| crystal | space group | case | functional | remark | isotropic ⁶⁷Zn hyperfine coupling a [MHz] | axial ⁶⁷Zn hyperfine coupling b (A∥ = a + 2b) [MHz] |
|---|---|---|---|---|---|---|
| wurtzite ZnO | P6₃mc | Zn-site Tc, charge +1, spin 2, about Cs symmetry, nucleus: Zn with 4 O at 1.95 to 2.01 Å, 3.06 Å from the atom with the most spin | PBEsol on HSE06 geometries | the isotropic part lacks core polarization | 6.33 | 0.12 |